DFT results

Task: estimate the r²SCAN result for Sn₄SiGe₅ [Imm2] (-3% equibiaxial strain in (010), other strain components zero).
Answer: density of states within about 0.2 eV of the Fermi energy 0.055 states/eV per atom, ΔE vs. the undeformed cell 22.95 meV/atom and average in-plane normal stress (+ tensile, − compressive) -4.786 GPa

Task: estimate the HISS result for AlMgB₄ [P6/mmm] (superlattice, 1/1 stacking).
Answer: density of states within about 0.4 eV of the Fermi energy 0.077 states/eV per atom

Task: estimate the rev-vdW-DF2 result for Al₂In₂PAs₃ [P3m1].
Answer: formation energy per atom -0.33 eV atom⁻¹

Q: What does PET-MAD-S 1.6 (machine-learned potential) give for monoclinic Cu₂GeS₃ [Cc] (+1.6% uniaxial strain parallel to [001])?
A: The softest optical mode frequency at q = 0 (negative if unstable) is 63.79 cm-1.